Simulation summary

r²SCAN predicts that Al2Ge2S7 [Pmn21] has a density of 2.50 g/cm³, an energy above competing phases of 44 meV/atom and a cohesive energy of 3.98 eV/atom.
r2SCAN+rVV10 predicts that Li₂InBi [Fm3̄m, no. 225] has a density of 6.46 g/cm³, an energy above competing phases of 33 meV/atom, a cohesive energy of 2.50 eV/atom and a states at Fermi level of 0.05 per eV per atom.
r²SCAN gives PrRh₂SbN [Cmcm, no. 63] a density of 9.12 g/cm³, an energy above competing phases of 60 meV/atom and a states at Fermi level of 0.55 per eV per atom.
r²SCAN gives Rb2Sn2Te3 [I213] a density of 3.78 g/cm³, an energy above competing phases of 94 meV/atom and a cohesive energy of 2.78 eV/atom.
PBEsol predicts that TaOBr₃ [P2₁/m, no. 11] has a density of 4.31 g/cm³ and an energy above competing phases of -5 meV/atom.
PBEsol gives Ru4Os5Ga3Al3Si9 [P-1] a density of 9.37 g/cm³ and an energy above competing phases of 8 meV/atom.
r²SCAN gives CoWN₂ [P6₃/mmc, no. 194] a density of 11.65 g/cm³, an energy above competing phases of 0 meV/atom, a cohesive energy of 5.92 eV/atom and a states at Fermi level of 0.02 per eV per atom.
r²SCAN gives InGa₂N₃ [Cmc2₁, no. 36] a density of 6.48 g/cm³, an energy above competing phases of 12 meV/atom and a cohesive energy of 4.18 eV/atom.
Measurements on BiB3O6 (C2) find a density of 4.9 g/cm³. r²SCAN predicts that δ-BiB₃O₆ (no spin) has a density of 6.30 g/cm³ and a cohesive energy of 6.09 eV/atom.
r2SCAN+rVV10 gives PdSnTe [P213] a density of 8.38 g/cm³, an energy above competing phases of 27 meV/atom, a cohesive energy of 3.91 eV/atom and a states at Fermi level of 0.25 per eV per atom.
r²SCAN predicts that Mn₅Fe₂H₁₃ [R3m, no. 160] has a density of 4.48 g/cm³, an energy above competing phases of 56 meV/atom, a cohesive energy of 2.84 eV/atom and a states at Fermi level of 0.13 per eV per atom.
r²SCAN predicts that Nb₆InSi [F4₁32, no. 210] has a density of 8.19 g/cm³, an energy above competing phases of 39 meV/atom, a cohesive energy of 5.96 eV/atom and a states at Fermi level of 1.19 per eV per atom.
r²SCAN predicts that Cs₂Ba₃O [Pmmn, no. 59] has a density of 2.62 g/cm³, an energy above competing phases of 90 meV/atom, a cohesive energy of 2.56 eV/atom and a states at Fermi level of 1.04 per eV per atom.
In the lab, Li2O2 (hexagonal, P63/mmc) shows a density of 2.31 g/cm³ (298 K). r²SCAN predicts that Li₂O₂ [Pbca, no. 61] has a density of 2.21 g/cm³ and a cohesive energy of 3.68 eV/atom.
r²SCAN predicts that Mg₂ZnF₆ [Pnnm, no. 58] has a density of 3.80 g/cm³, an energy above competing phases of 2 meV/atom and a cohesive energy of 4.55 eV/atom.
r²SCAN gives ThZr₅Ge₂O₁₆ [P4̄2m, no. 111] a density of 6.50 g/cm³, an energy above competing phases of 28 meV/atom and a cohesive energy of 6.95 eV/atom.